DFT-HSE06 predicts that a palladium interstitial defect in wurtzite BeO has a shortest Pd–Be separation, defect charge -4 of 1.97 Å.